Calculations on an adsorbed Cu monomer on I-modified Pt(111) (¼ ML I) with PBEsol (remark: the added element's arrangement is assumed) yield a distance to the nearest I atom (at its lowest site) of 2.53 Å, a height above the clean surface's outermost atom (at its lowest site) of -0.22 Å, a Bader charge (at its lowest site) of 0.33 e and a magnitude of its Hirshfeld spin moment (at its lowest site) of 0.00 μB.